Task: estimate the r2SCAN result for ordered Ga0.25Al0.75N in #115 (biaxially strained by -1.2% in the (001) plane).
Answer: volume 10.5 Å³/atom

Task: estimate the AM05 result for TaWGeSi3 in P4mm (remark: doubtful: it includes the strain energy of another functional's geometry).
Answer: energy of formation -0.42 eV/atom

Q: What does PBEsol give for TaIr2Au in Immm?
A: The density of states within about 0.4 eV of the Fermi level is 0.644 states/eV per atom and the highest zone-centre vibration of the computed cell is 173.5 cm⁻¹.

Task: estimate the HISS result for VCo in #221.
Answer: net moment 1.02 μB/atom